LC-ωPBE-D3(BJ)/SMD//B3LYP-D4 predicts that H3PO4-mediated Si–N bond cleavage in the Si(NH2)F2-NHSiH3 cluster model of SiN_x in water (associative pathway, 3 additional explicit waters, etchant concentration 1 mol/L) (remark: this method missed its lab check; the change with temperature is unreliable; probably overstates the barrier, as another protonated group would leave first; ωB97M-V's Si-N barriers are far below those from measured etch rates) has a log10 of the Eyring rate constant per bond (s⁻¹) at 80 °C and 1 M etchant of 6.2 and a log10 of the Eyring rate constant per bond (s⁻¹) at 160 °C and 1 M etchant of 5.5.